DFT results

Compound & System & Theory & Remark & Average inclination of the tails to the substrate normal [deg] \\
\hline
bare Cu(100) surface & ordered monolayer of the carboxylic acid C12H25NO2 (R-COOH → RCOO* + ½ H2, R = 11-aminoundecyl), 4.51 molecules/nm², 2 per cell & rev-vdW-DF2 & this kind of calculation missed its lab check; such tilts were far too large & 34.5 \\
clean θ-TaN(0001) slab terminated in Ta & ordered monolayer of the phosphonic acid C12H27O3P (R-PO(OH)2 → RPO3H* + ½ H2, R = dodecyl), 3.84 molecules/nm², 2 per cell & rev-vdW-DF2 & this kind of calculation missed its lab check; such tilts were far too large; a head's P has sunk onto the metal, so it's no plain phosphonate; a packing with broken molecules is lower, so the layer may not last; a proton has passed between the heads, so the equation gives their average form & 46.5 \\
uncovered β-Mo$_2$N (001) surface & ordered monolayer of the thiol C4H10S (R-SH → RS* + ½ H2, R = butyl), 3.69 molecules/nm², 2 per cell & rev-vdW-DF2 & this kind of calculation missed its lab check; r2SCAN+rVV10's magnetism here may be an artefact; such tilts were far too large & 62.5 \\